First-principles data

When the gas-phase oxidative addition Rh(C2H4)Cp + HBr → RhH(C2H4)CpBr is calculated with ωB97X-D3(BJ), the Br–H distance in the product (broken bond) is 2.66 Å, the Mayer's bond order for the ruptured bromine-hydrogen bond in the reaction product is 0.02, the r(Rh–Br) for the bond formed in the product is 2.45 Å, the Mayer bond index for the Rh-Br bond formed in the product is 0.82, the r(Rh–H) for the bond formed in the product is 1.53 Å and the Mayer bond index for the Rh-H bond formed in the product is 0.81.